Computed values

## L10 GaTi
DFT-PBEsol results
unit cell dimension a: 2.780 Å
length of lattice vector c: 3.907 Å
density: 6.468 g/cm³
average nearest-neighbor distance: 2.771 Å